Simulation summary

dissociation of adsorbed CH₃CH₂OH to adsorbed CH₃CH₂O and H on Ru(0001) with 2.5 preadsorbed acetylacetonate ligands per nm², 1.59 nm² cell, acac: acetylacetonate | rev-vdW-DF2 (remark: this method missed its lab check on clean surfaces' barriers; the barrier may be too high, as the path starts above the reactants' lowest state; any barrier to entering the layer is left out) | E_TS − E(gas-phase reactant): 0.05 eV
the reaction CH3OH* → CH3O* + H* on Mo(321) precovered with 7.2 Cl per nm², 1.11 nm² cell | RPBE//rev-vdW-DF2 (remark: any barrier to entering the layer is left out) | E_TS − E(gas-phase reactant): 0.32 eV